Simulation summary

r²SCAN run on Hf-Ti-Zn-Ga compound HfTiZnGa in I-4m2 finished: electronic density of states near the Fermi level (within about 0.4 eV) = 0.712 states/eV per atom
HSE run on rhodium germanide Rh5Ge7 in I4mm, point defect Si_Ge (site 1 of 3), 1/21 substitution finished: electronic density of states near the Fermi level (within about 0.4 eV) = 0.318 states/eV per atom
GGA-PBEsol run on calcium aluminum silicide CaAl2Si2 in P63/mmc, neutral point defect Al_i, calculated in a cell of 30 atoms finished: electronic density of states near the Fermi level (within about 0.4 eV) = 0.236 states/eV per atom
WC run on Ag3CuAl3 in I4mm, Pb substituting for Ag (next to 4 Ag, 5 Al and 4 Cu), 1 in 15 finished: electronic density of states near the Fermi level (within about 0.4 eV) = 0.341 states/eV per atom
optB88-vdW run on MoPd9Ag2 in P4/mmm, neutral Pd vacancy (site 2 of 4), 24-atom cell finished: electronic density of states near the Fermi level (within about 0.4 eV) = 0.950 states/eV per atom
GGA-PBEsol run on zirconium titanium tantalum nitride Zr3Ti2TaN6 in C2/m, point defect O_N (site 2 of 2), 1/18 substitution finished: electronic density of states near the Fermi level (within about 0.4 eV) = 0.384 states/eV per atom
r²SCAN run on Ba-Ga-Al compound BaGa4Al3 in P4/mmm, point defect Sn_Al (8-fold site), 1/12 substitution finished: electronic density of states near the Fermi level (within about 0.4 eV) = 0.266 states/eV per atom
r²SCAN run on palladium nickel selenide Pd3NiSe4 in P42/m, neutral point defect V_Se, calculated in a cell of 32 atoms (remark: doubtful: the average over energy may be far from the value at the Fermi level itself, and can even change the other way) finished: electronic density of states near the Fermi level (within about 0.4 eV) = 0.308 states/eV per atom
GGA-PBEsol run on C54 TiSi2 in Fddd, Pb substituting for Si, 1 in 24 finished: electronic density of states near the Fermi level (within about 0.4 eV) = 0.379 states/eV per atom
HSE run on Ca-Y-Rh compound CaYRh2 in P4/mmm, neutral point defect V_Ca, calculated in a cell of 32 atoms finished: electronic density of states near the Fermi level (within about 0.4 eV) = 0.339 states/eV per atom
HSEsol run on L12 TaCo3 finished: electronic density of states near the Fermi level (within about 0.4 eV) = 0.380 states/eV per atom
r²SCAN run on AgBiTe2 in R-3m, Sb substituting for Te, 1 in 14 finished: electronic density of states near the Fermi level (within about 0.4 eV) = 0.281 states/eV per atom
r²SCAN+rVV10 run on Ta-Al compound Ta3Al in Pm-3n finished: electronic density of states near the Fermi level (within about 0.4 eV) = 1.127 states/eV per atom
MS1 run on hafnium cobalt nitride Hf2CoN2 in Fmmm (remark: doubtful: the run may have ended in a false, metastable or unconverged electronic or spin state) finished: electronic density of states near the Fermi level (within about 0.4 eV) = 0.356 states/eV per atom, maximum local spin moment = 0.000 μB
r²SCAN run on lanthanum silver zinc germanide La2AgZn4Ge3 in P-4m2, neutral point defect V_Zn (site 1 of 3), calculated in a cell of 30 atoms finished: electronic density of states near the Fermi level (within about 0.4 eV) = 0.309 states/eV per atom
r²SCAN run on Mg-Y-Au compound Mg4YAu5 in P4/mmm, point defect Ga_Au (site 1 of 3), 1/20 substitution finished: electronic density of states near the Fermi level (within about 0.4 eV) = 0.345 states/eV per atom
HSE run on YNiGa in Pnma, neutral Y vacancy, 24-atom cell finished: electronic density of states near the Fermi level (within about 0.4 eV) = 0.466 states/eV per atom
optB88-vdW run on sodium barium niobium oxide NaBaNb2O6 in P4/mmm, point defect Sr_Ba, with 16.7% strontium finished: electronic density of states near the Fermi level (within about 0.4 eV) = 0.167 states/eV per atom
GGA-PBEsol run on scandium ruthenium iron carbide ScRuFe2C in P4/mmm finished: electronic density of states near the Fermi level (within about 0.4 eV) = 0.986 states/eV per atom, electron spin polarization in an energy window around E_F = -28.86 %, maximum local spin moment = 0.466 μB
r²SCAN run on scandium germanide ScGe2 in C2/c, neutral point defect V_Sc, calculated in a cell of 48 atoms finished: electronic density of states near the Fermi level (within about 0.4 eV) = 0.421 states/eV per atom
GGA-PBEsol run on zirconium molybdenum silicide Zr2Mo3Si4 in P21/c, neutral point defect V_Si (next to 5 Mo, 1 Si and 3 Zr), calculated in a cell of 36 atoms finished: electronic density of states near the Fermi level (within about 0.4 eV) = 0.579 states/eV per atom
HSE run on Pt-Ni-Cu-Al compound Pt2Ni3CuAl6 in Amm2, point defect Mn_Pt (next to 8 Al, 1 Cu, 1 Ni and 4 Pt), 1/4 substitution finished: electronic density of states near the Fermi level (within about 0.4 eV) = 0.220 states/eV per atom
GGA-PBEsol run on Nb-Zn-Al compound Nb2ZnAl3 in P63/mmc, point defect Li_Zn, 1/6 substitution finished: electronic density of states near the Fermi level (within about 0.4 eV) = 0.362 states/eV per atom
DFT-LDA run on Mo-Ir-Rh compound Mo2Ir3Rh3 in P-6m2 finished: electronic density of states near the Fermi level (within about 0.4 eV) = 0.739 states/eV per atom
rVV10 run on vanadium telluride VTe2 in P-6m2, neutral point defect Va_V (site 3 of 3), calculated in a cell of 36 atoms finished: electronic density of states near the Fermi level (within about 0.4 eV) = 0.682 states/eV per atom, electron spin polarization in an energy window around E_F = 4.80 %, net spin magnetic moment per cell = 9.706 μB, maximum local spin moment = 1.021 μB
r²SCAN run on Rh-Pt compound Rh3Pt in Pm-3m, point defect Ag_Rh, 1/24 substitution finished: electronic density of states near the Fermi level (within about 0.4 eV) = 1.454 states/eV per atom
optB88-vdW run on L12 TiPt3, point defect Zr_Pt, with 16.7% zirconium finished: electronic density of states near the Fermi level (within about 0.4 eV) = 0.788 states/eV per atom
HSE03 run on Hf1 S2 Se2 Ta1 in P-3m1 finished: electronic density of states near the Fermi level (within about 0.4 eV) = 0.287 states/eV per atom
optB88-vdW run on lanthanum tungsten molybdenum carbide La2WMoC3 in Cm, point defect B_C (next to 1 Mo and 1 W), with 16.7% boron finished: electronic density of states near the Fermi level (within about 0.4 eV) = 0.547 states/eV per atom
PBEsol+SOC run on Ca2Cr3O8 in C2/m finished: electronic density of states near the Fermi level (within about 0.4 eV) = 0.446 states/eV per atom, maximum local spin moment = 2.082 μB, magnitude of the largest atomic orbital magnetic moment = 0.046 μB
r²SCAN+SOC run on Ge1 Se2 Te3 Y6 in C2/m, point defect I_Te (site 1 of 2), 1/9 substitution finished: electronic density of states near the Fermi level (within about 0.4 eV) = 0.397 states/eV per atom
SG4 run on Sc-Ir-Ag compound Sc6IrAg5 in Immm finished: electronic density of states near the Fermi level (within about 0.4 eV) = 0.823 states/eV per atom